Ba$_2$Ir$_2$BGe$_2$ (space group No. 12)
functional: PBEsol
Debye temperature (elastic): 224.5 K

Mg$_2$CdN$_2$ (110) (space group No. 139), 8.8 Å thick layer
functional: PBEsol
ionization potential (IP): 4.2 eV

Pb$_3$S$_2$Br$_2$ (001) (space group No. 12), 7.6 Å thick layer
functional: r2SCAN
surface energy: 0.1 J/m^2

Nb$_4$Se$_3$S$_3$ (space group No. 6)
functional: HSE06
computed energy band gap: 0.0 eV